[DFT (r2SCAN)] amorphous In-Ga-Zn oxide (In:Ga:Zn = 3:1:1), H atom (neighbours Zn at 1.70 Å (which has 3 O), In at 1.88 Å (5 O); nearest O at 2.49 and 2.52 Å) at interstitial H (charge -1; as H on metal; nearest metals Zn at 1.7 Å, In at 1.9 Å, Zn at 2.3 Å, In at 2.7 Å and In at 3.3 Å) (remark: such values missed their lab check, which had only other elements; a learned potential made the glass; usually not the lowest form at this charge; includes a lasting rearrangement of the glass): NQCC C_Q for ²H = 0.055 MHz, asymmetry parameter η of the electric field gradient tensor = 0.41
[r2SCAN+rVV10] initially bare m-HfO₂(1̄11) after substitution of 0.8 O/nm² by 2 Cl per O removed, reaction O(surface) + Cl2(g) → 2 Cl(surface) + 1/2 O2(g), simulation cell with a 1.31 nm² cross-section parallel to the surface (remark: not checked against measurements): integral reaction energy at this coverage, averaged from zero coverage = -1.86 eV
[harmonic transition-state theory on RPBE//rev-vdW-DF2] elementary step Ir(CH₂CHCH)(CO)₃* + * → Ir(CO)₃* + CH₂CHCH* on Ir(111): 200 °C forward rate constant, log10(k/s⁻¹) = 13.0, 300 °C forward rate constant, log10(k/s⁻¹) = 13.1, 400 °C forward rate constant, log10(k/s⁻¹) = 13.1, log10 of the site-normalized backward rate constant in s⁻¹ at unit coverages, 300 °C = 5.2
[r2SCAN+rVV10] Si₃₂C₁₆O₄₈H₃₂ model of organosilicate glass (SiCOH) in which one bridge in four is CH₂, reaction Si-C + NH3 → Si-NH2 + H-C of one molecule with one Si-C bond, unreacted molecule next to one representative bond, d(Si–C) = 1.87 Å, attacked Si bound to 2 O + 2 C, leaving C to 2 H + 2 Si, angles to the bond at C = 108°, 108°, 120° (remark: the glass is a bond-switching model): Bader charge on Si at the site of attack = 3.03 e, Bader charge on the leaving C atom = -1.44 e, Bader charge q of the N from the incoming molecule = -1.20 e, Bader charge on the transferred H atom = 0.40 e
[transition-state theory on HSE06-D3(BJ)//r2SCAN+rVV10] amorphous SiO₂ with 4.1 OH/nm², reaction O-H* + MoO2Br2 → O-MoO2Br* + HBr at a full inhibitor layer of (dimethylamino)trimethylsilane (bound by SiMe3(NMe2) + H* → SiC3H9* + C2H7N; 2.8 per nm²), less one molecule per cell,, surface cell area 1.45 nm², p = 10 Pa (remark: not checked against measurements; one patch of a glass that a learned potential made; the slab has a lower form; with estimated vibrations): lg(r_net / s⁻¹) per site, competing pathways excluded, T = 250 °C = -2.0, lg(r_net / s⁻¹) per site, competing pathways excluded, T = 400 °C = -1.7, lg(r_net / s⁻¹) per site, competing pathways excluded, T = 550 °C = -1.4
[LAK on r2SCAN geometries] a-InGaZnO₄ at a low density of 5.24 g/cm³, O atom (bonded to 2 In and 1 Ga at 1.82 to 2.09 Å), sample 8, generated by quenching, no defect introduced (remark: such values missed their lab check; a learned potential made the glass): ¹⁷O quadrupole coupling constant (C_Q) = 5.28 MHz
[transition-state theory on optB88-vdW//r2SCAN+rVV10 (no better than guessing on published processes)] wurtzite CoO(0001) with 5.7 bridging OH per nm² (a model of cobalt's native oxide) versus amorphous SiO2 with 4.1 OH per nm², initial uptake of tricarbonyl(trimethylenemethane)ruthenium after the inhibitor acetic acid (100 Pa; a full layer wherever it stays), precursor at 10 Pa (remark: r2SCAN+rVV10 missed its lab check on sticking probabilities; first steps on ideal surfaces, not a film's selectivity; one patch of a glass that a learned potential made; the limits are for a further step that takes 1 s or no time; the reference surface relaxed to a lower form; the slab has a lower form; this approach missed its lab check on selectivity; this method nearly closes the oxide's gap; uptake on SiO2 may be too high; uptake on oxidised Co may be too high): lower limit of log10 of the uptake rate on oxidised Co over that on SiO₂ at 150 °C = -6.6, upper bound on log10(rox-Co/r_SiO₂) at 150 °C = -5.0
[ωB97M-V/SMD//B3LYP-D4] the transition state in the aqueous cleavage of the Si-Si bond of Si(OH)3-SiH3 (a cluster model of silicon) by water, no further explicit waters, etchant at 1 mol/L, direct path with no adduct; at this point: Si-O forms, Si-Si breaks and H transfer: WBI of the Si–Si bond to the leaving group = 0.28, IAO charge on the central Si atom = 1.87 e, IAO charge on the leaving Si = -0.20 e, forming-bond Si–O Wiberg index = 0.48
[RPBE//rev-vdW-DF2] the reaction AlF3* → AlF2* + F* on Mo(111): transition-state energy relative to the adsorbed reactant = 0.79 eV, saddle-point energy with respect to the gaseous reactant = -1.73 eV
[r2SCAN+rVV10] GdAlO₃ crystallized in a perovskite lattice, cell and ions fully relaxed at 0 GPa, Pnma (remark: not checked against measurements): mean distance between gadolinium and its coordinating neighbours = 2.412 Å, shortest Gd bond length = 2.281 Å, effective CN of Gd atoms = 7.8, maximum deviation of gadolinium from its ideal crystallographic position = 0.23 Å, mean distance between aluminum and its coordinating neighbours = 1.898 Å, shortest Al bond length = 1.894 Å
[DFT (r2SCAN)] V_O in amorphous In-Ga-Zn-O (In:Ga:Zn = 1:3:6 at. ratio), Δμ = 0 relative to ½O₂, EF = CBM, sample 5 with 154 atoms (remark: a learned potential made the glass; not checked against measurements): E_f + Em (lowest formation energy, long-range migration barrier), q = +2 = 3.83 eV
[transition-state theory on PBE0-D3(BJ) on r2SCAN+rVV10 geometries] hydrogenated amorphous silicon carbon nitride (SiCN:H) with 21 at.% H (model composition Si₄₆N₃₂C₂₆H₂₈), one CO molecule (remark: not checked against measurements; the glass is a bond-switching model; for the intact gas, which may also react with the glass; may be too low, as a cell with no path isn't counted; uncertain by an order of magnitude or more; a real film may be far more permeable; in some cells the gas reacts beyond the saddle): median log10 gas permeability over 3 cells (mol·m⁻¹·s⁻¹·Pa⁻¹, dilute limit, 25 °C) = -38.0, median log10 gas permeability over 3 cells (mol·m⁻¹·s⁻¹·Pa⁻¹, dilute limit, 200 °C) = -29.9, median log10 gas permeability over 3 cells (mol·m⁻¹·s⁻¹·Pa⁻¹, dilute limit, 400 °C) = -25.7
[RPBE//rev-vdW-DF2] surface reaction SiH₂N(CH₃)₂_ads → SiHN(CH₃)₂_ads + H_ads on NiSi(010) terminated by both Ni and Si atoms (axis convention b < a < c) (remark: not checked against measurements): surface reaction energy ΔE, each adsorbate in its own cell = -0.43 eV
[rev-vdW-DF2 with spin-orbit coupling] bilayer of WSSe (Se-W-S from the bottom) on MoSSe (Se-Mo-S from the bottom) in AbA CbC stacking, site letters run upward, cations lowercase and anions uppercase, layers constrained to equal in-plane lattice constants (remark: not checked against measurements): valence band edge Ev(K) relative to the vacuum above the top surface = -5.787 eV, layer-projected weight of the valence band maximum (VBM) on layer 1 from the bottom = 1 %, layer-projected weight of the valence band maximum (VBM) on layer 2 from the bottom = 99 %, CBM energy at the K point referenced to the top-surface vacuum level = -5.192 eV, layer 1 character of the conduction-band minimum (bottom layer = 1) = 100 %, layer 2 character of the conduction-band minimum (bottom layer = 1) = 0.00 %
[r2SCAN+rVV10] barium-doped ZrO₂, monoclinic P21/c polymorph, 3.12% cation-site substitution, 1.56% of O sites vacant as compensation, fully relaxed Zr₃₁BaO₆₃ supercell, one special quasi-random structure (remark: not checked against measurements): smallest pseudocubic lattice constant = 5.125 Å, intermediate edge length of the pseudocubic cell = 5.260 Å, longest cell edge in the pseudocubic setting = 5.293 Å
[hybrid DFT (HSE06)] missing O atom near the interface of noncrystalline Al₂O₃ with the β-Ga₂O₃(2̄01) surface, 4.4 Å into the amorphous Al2O3 from interface 2, at a site bonded to 3 Al, Fermi level at the VBM of β-Ga2O3, against O2 molecules (remark: one site in one model; a nearby site is lower; a lower state of another sort isn't counted; a lower structure may be missing; not checked against measurements): formation energy of the +2 charge state = -2.07 eV